Simulation summary

compound  symmetry  case  theory  remark  electron effective mass m* [m_0]
B5GaIn2N8  Pm  -  PBEsol  -  0.48
ordered HfSe1.5S0.5  P-3m1  -  PBE+D3(BJ)  -  0.39
α-SnSe  Pnma  sheet, 2 layers  LDA  -  0.13
ordered Ga0.5AlIn0.5O3  Cm  -  PBE+D3(BJ)  -  0.28
Li2S3  Cmc2_1  -  PBE  -  0.61
ordered Hf0.25Zr0.75O2  P1  -  AM05  -  1.81
GeNa2S3  Cmc2_1  -  PBE  -  0.47
GeSi4Sn  P-1  -  PBEsol  doubtful  0.26
Al8Te3Se3S2  Pm  -  r2SCAN+D3(BJ)  -  0.57
AlInO3  R3c  -  PBE  -  0.30
AsLi2O12SbSr6  R-3  -  PBEsol  -  0.43
BiITe  P3m1  -  LDA  -  0.39
ordered Sn0.125Ge0.25Si0.625  Cm  -  AM05  doubtful  0.25
MgZn4CdO6  Cm  -  PBEsol  -  0.15
ordered BaSnHf1.5Zr0.5O6  Cm  -  PBEsol  -  0.77
NbO10SbTaV  Pm  -  PBEsol  -  1.49